ordered ZrSnSe2.5S1.5, atomically thin sheet; PET-MAD-S 1.6 (machine-learned potential); enthalpy of mixing from the two-dimensional end members ZrSnS4 and ZrSnSe4 of the same structure type -4.346 meV per atom
SSe3SnZr, atomically thin sheet; DFT-HSE06 (remark: doubtful: it includes the strain energy of another functional's geometry); enthalpy of mixing from the two-dimensional end members ZrSnS4 and ZrSnSe4 of the same structure type -7.234 meV per atom